Simulation summary

Task: estimate the TASK on r²SCAN geometries result for MgZnO2 (Pmc21) with Zr replacing 6.25% of the Zn atoms, i.e. 1.3×10²¹ Zr atoms per cm³ (non-SOC calculation, ordered alloy host at its undoped r2SCAN lattice constants, periodic neutral impurity array) (remark: not checked against measurements).
Answer: mean energy of the Zr d level in the conduction band (above the valence band edge) 6.29 eV, bottom of the Zr d level in the conduction band (above the valence band edge) 5.66 eV, top of the Zr d level in the conduction band (above the valence band edge) 6.98 eV, filling of the Zr d level in the conduction band 0.0 % and share on Zr of the Zr d level in the conduction band 59 %